First-principles data

DFT-PBEsol predicts that Sc substituting for Zr (site 2 of 4) in Zr4V3N7 (R3m) (8.33% Sc) (remark: doubtful: the cells may differ in a second way, such as a distortion that only some of them made, so their differences needn't come from the stated change) has a density of states within about 0.4 eV of the Fermi level of 0.536 states/eV per atom.

BEEF-vdW predicts that a Si_Ge center (site 1 of 3) in Cu1 Ge4 Ir3 Sr2 (C222, No. 21) (sublattice concentration 1/12) has a density of states within about 0.4 eV of the Fermi level of 0.586 states/eV per atom.

SevenNet-0 (machine-learned potential) predicts that the (110) surface of TiVFeCo (F-43m) (8.2 Å film) has a surface energy of 1.56 J/m².

r2SCAN+SOC gives a vanadium-on-Mo substitution in Cr1 Mo1 Nb1 Ta1 (F-43m, No. 216) (sublattice concentration 1/8) (remark: doubtful: it includes the strain energy of another functional's geometry) a substitution energy of 0.31 eV.

DFT (LDA) predicts that the (110) face of InSb-IV (Cmcm, No. 63) (t_film = 8.7 Å) has a calculated band gap of 0.00 eV. Experiment gives bulk InSb (zincblende, F-43m) a band gap of 0.18 eV (298 K).

DFT-PBEsol predicts that Ga substituting for Cd (site 1 of 3) in Cd3In2GeO8 (P1) (1 in 6) has a lattice constant a of 3.379 Å, a lattice constant b of 6.195 Å, a lattice constant c of 9.119 Å, a mean distance from the doped site to its 4 nearest neighbours of 1.892 Å and a change in volume per atom of -1.312 %.

HSE06+D3(BJ) gives a Pb_Bi center in Bi2 O4 Sr1 (R-3m, No. 166) (sublattice concentration 1/8) a calculated widest gap near the Fermi level of 1.738 eV, a calculated gap between filled and empty levels of 0.864 eV, a net spin moment of the cell of 1 μB and a largest spin moment on one atom of 0.206 μB.

DFT-r2SCAN predicts that Ca1 Cs1 F2 H1 (P4/mmm, No. 123) has a volume of 18.7 Å³ per atom.